Computed values

Task: estimate the r²SCAN result for K2YSbTe4 (P2/m, monoclinic).
Answer: formation energy -1.15 eV per atom